Ag2CuO4 (P4/m) was studied in r²SCAN, where its cell volume per atom equals 14.6 Å3/atom.
Within r²SCAN, ThCoIrSi2 (P4/nmm) is found to have a formation energy from the elements of -0.91 eV atom⁻¹.
cubic GaV6Si (Pm-3) was studied in r²SCAN, where its formation energy from the elements equals -0.37 eV atom⁻¹.
YFe4O6 (R-3m) was studied in r2SCAN+U, where its cell volume per atom equals 14.6 Å3/atom.
monoclinic Pd5Cl14 (C2/m) (gap: HSE06, wavelength: 589, thickness: 500) was studied in r2SCAN+rVV10 with independent particles and HSE06's gap, where its ion-clamped dielectric constant within the independent-particle approximation (IPA) equals 11.08.
tetragonal yttrium dicarbide was studied in r²SCAN, where its magnetic moment equals 0.00 μB/atom.
rhombohedral PtNiCl6 (R3) was studied in r2SCAN+rVV10, where its formation energy from the elements equals -0.88 eV atom⁻¹.
Within r2SCAN+rVV10, cubic Hg3Se2Cl2 (I213) is found to have a formation energy from the elements of -0.59 eV atom⁻¹.
tetragonal ZnCu2ScY (P42/mnm) was studied in r²SCAN, where its formation energy from the elements equals -0.24 eV atom⁻¹.
monoclinic ordered PdSe0.5S1.5 (Cc) was studied in HSE06, where its theoretical energy gap equals 1.72 eV.
Within G0W0@HSE06, orthorhombic PbRb2O3 (Cmc21) (start: HSE06) is found to have a smallest direct quasiparticle gap from G0W0 on top of HSE06 of 3.73 eV and an excess of the smallest direct quasiparticle bandgap over the fundamental one in one-shot GW from HSE06 of 0.01 eV.
Ba2CdUO6 (Fm-3m) was studied in r²SCAN, where its density ρ equals 7.40 g/cc, its decomposition energy ΔEd (compound minus competing phases) equals 20 meV/atom and its atomization energy per atom equals 5.72 eV atom⁻¹.
Within r²SCAN, tetragonal Sn4CdRu (I4/mcm) is found to have a formation energy from the elements of -0.04 eV atom⁻¹.
CsRbNa2H4 (P4mm) was studied in r²SCAN, where its density ρ equals 2.58 g/cc, its decomposition energy ΔEd (compound minus competing phases) equals 12 meV/atom and its atomization energy per atom equals 1.88 eV atom⁻¹.
Within r2SCAN+U, tetragonal Mn5H2F8 (P42/mnm) is found to have a maximum altermagnetic spin splitting of 0.39 eV, a mean altermagnetic band splitting of 0.116 eV and a stabilization energy of the best altermagnetic state over the best non-altermagnetic state of 0.4 meV per magnetic atom.
Within r²SCAN, CaO2 (C2/c) is found to have an electronic part of the relative permittivity at the r²SCAN level of 3.19.